Calculated properties

(10-13) grain boundary in ruthenium with oxygen replacing the host atom at the compressed site by LDA (SIESTA, on a learned potential's structure, single-ζ) -> RA 0.568 fΩ m²
a Σ5(210) grain boundary in Rh with O in hole 1 by r²SCAN (our DFT code, on a learned potential's structure) -> RA 0.803 fΩ m²
Σ17(530) grain boundary in Cu (structure 2) with O at interstitial site 1 by r²SCAN (our DFT code, on a learned potential's structure) -> RA 0.502 fΩ m²
a Σ7(123) grain boundary in W with N in hole 1 by r²SCAN (CP2K, on a learned potential's structure, f shell: True, mesh ang: 28, transmission mesh ang: 130) -> RA 1.284 fΩ m²
a (10-12) grain boundary in Ru with its tight atom taken out by LDA (SIESTA, on a learned potential's structure, single-ζ) -> RA 0.445 fΩ m²
Ir Σ3(112) GB + O (interstitial, site 3) by r²SCAN (our DFT code, on a learned potential's structure) -> RA 0.675 fΩ m²
Σ5(210) rhodium grain boundary with fluorine occupying interstitial position 1 by r²SCAN (CP2K, on a learned potential's structure, mesh ang: 28, transmission mesh ang: 130) -> RA 0.47 fΩ m²
Σ9(114) Cu grain boundary with the atom at the expanded site removed by r²SCAN (our DFT code, on a learned potential's structure) -> RA 0.283 fΩ m²
Σ5(210) iridium grain boundary with boron occupying interstitial position 1 by r²SCAN (our DFT code, on a learned potential's structure, mesh ang: 28, transmission mesh ang: 130) -> RA 0.5 fΩ m²
Σ13(510) tungsten grain boundary with Si substituted at the spacious site and one B atom in interstitial void 1 by LDA (SIESTA, on a learned potential's structure, single-ζ, mesh ang: 28, transmission mesh ang: 130) -> RA 1.205 fΩ m²
Ir Σ3(112) GB + F (interstitial, site 1) by r²SCAN (our DFT code, on a learned potential's structure) -> RA 0.776 fΩ m²
Σ9(221) Cu with S_i at GB site 1 by LDA (SIESTA, on a learned potential's structure, basis: double-ζ polarised, mesh ang: 28, transmission mesh ang: 130) -> RA 0.743 fΩ m²
Cu Σ9(114) GB with both interstitial C (site 1) and substitutional C (large-volume site) by r²SCAN (our DFT code, on a learned potential's structure) -> RA 0.761 fΩ m²
Σ19(116) grain boundary in Mo with P at interstitial site 1, O at interstitial site 2 and substitutional O at the tight site by r²SCAN (our DFT code, on a learned potential's structure, lead ang: 30, mesh ang: 28, transmission mesh ang: 130) -> RA 1.343 fΩ m²
C-doped Ru (10-12) GB (interstitial site 1) by r²SCAN (our DFT code, on a learned potential's structure, cutoff ev: 520, lead ang: 30, mesh ang: 28, transmission mesh ang: 130) -> RA 0.667 fΩ m²
Σ = 7 (123) CSL boundary in molybdenum with one loose-site atom missing per 2-fold cell by r²SCAN (our DFT code, on a learned potential's structure) -> RA 0.861 fΩ m²
a (31-40) grain boundary in Ru, second form, with S in hole 1 and O in hole 3 by r²SCAN (CP2K, on a learned potential's structure, mesh ang: 28, transmission mesh ang: 130) -> RA 0.985 fΩ m²
Σ9(114) grain boundary in Cu with C in hole 1 and O in hole 2 and O in hole 3 and C for its roomy atom by r²SCAN (CP2K, on a learned potential's structure) -> RA 2.145 fΩ m²
Σ9(221) grain boundary in Rh with Si in hole 2 and B for its roomy atom and Si for its tight atom by LDA (CP2K, on a learned potential's structure) -> RA 0.797 fΩ m²
W Σ13(510) GB with interstitial Cl at site 1 by LDA (SIESTA, on a learned potential's structure, single-ζ) -> RA 1.805 fΩ m²
a Σ9(221) grain boundary in Rh with B in hole 1 and O in hole 2 and S in hole 3 by r²SCAN (our DFT code, on a learned potential's structure, mesh ang: 28, transmission mesh ang: 130) -> RA 0.859 fΩ m²
Ir Σ3(112) GB + S (interstitial, site 1) by LDA (CP2K, unrelaxed, basis: double-ζ polarised, transmission mesh ang: 130) -> RA 0.647 fΩ m²
Σ5(210) cobalt grain boundary with phosphorus occupying interstitial position 1 by r²SCAN (our DFT code, mesh ang: 32, transmission mesh ang: 130) -> RA 1.117 fΩ m²
Σ11(332) grain boundary in W with O at interstitial site 2 and P at interstitial site 3 by LDA (CP2K, on a learned potential's structure) -> RA 1.734 fΩ m²